DFT results

| Compound | Space group | Method | Remark | Bulk modulus [GPa] |
|---|---|---|---|---|
| Rb3WO3F3 | R3 | DFT-PBEsol | - | 32 |
| LaRhNiP2 | I-4m2 | MACE-MPA-0 (machine-learned potential) | - | 117 |
| tetragonal ZnCs2F5 | P4/mmm | DFT-PBEsol | - | 23 |
| triclinic PbZrCdO5 | P-1 | DFT-PBEsol | - | 141 |
| tetragonal ordered Hf1.5Ti0.5Pd | P4mm | DFT-PBEsol | - | 150 |
| rhombohedral ordered ZnSe0.75Te0.25 | R3m | BEEF-vdW | - | 49 |
| Ti2IrGe5 | C222 | PET-OMat-S (machine-learned potential) | - | 119 |
| trigonal AlGa5P3As3 | P3m1 | PET-MAD-S 1.6 (machine-learned potential) | - | 71 |
| AuNiSb | F-43m | MACE-MPA-0 (machine-learned potential) | - | 98 |
| Mg2Ga3 | R-3m | DFT-r2SCAN | - | 55 |
| trigonal VZrI6 | P-31m | rVV10 | not the ground state | 16 |
| Pb4Cd2Se5Te | P-3m1 | DFT-PBEsol | - | 57 |
| rhombohedral W2MoN3 | R32 | HSE12s | - | 429 |
| KCd4Sb3 | P4/mmm | DFT-PBEsol | - | 25 |
| hexagonal Al5Mo | P-62m | HISS | - | 129 |
| tetragonal Fr5HBr4 | I4/m | DFT-PBEsol | - | 11 |
| monoclinic Hg3PbTeSe3 | Cm | DFT-PBEsol | - | 15 |
| tetragonal PdV2 | P4/nmm | PET-OMat-S (machine-learned potential) | - | 173 |
| MoPAs | Cmc21 | MACE-MPA-0 (machine-learned potential) | - | 152 |
| Sc4Al2CN | P-3m1 | DFT-PBEsol | - | 101 |
| NbIrCuPt | Pmmm | DFT-PBEsol | - | 262 |
| hexagonal OsRe7 | P-6m2 | PET-OMAD-S (machine-learned potential) | - | 337 |
| GaAlPN | Pmm2 | DFT (LDA) | - | 132 |
| trigonal MoAl2Sr2BaO9 | P-3m1 | PET-MAD-S 1.6+D3(BJ) (machine-learned potential) | - | 166 |
| ScGa6AlN8 | P-42m | DFT-PBEsol | - | 182 |
| orthorhombic Al6PSb5 | Pmm2 | PET-OMat-S (machine-learned potential) | - | 52 |
| monoclinic Sr2N2Cl | C2/c | DFT-HSE06 | - | 46 |
| cubic TiAg3KSe4 | P-43m | DFT-PBEsol | - | 36 |
| orthorhombic Li4Cs2PSb | Pmm2 | MACE-MPA-0 (machine-learned potential) | - | 20 |
| tetragonal NbTiHfGe | P4mm | DFT-PBEsol | - | 142 |
| rhombohedral SnInO2 | R-3m | DFT-PBEsol | - | 117 |
| tetragonal CuPd2Ti | I4/mmm | DFT-PBEsol | - | 193 |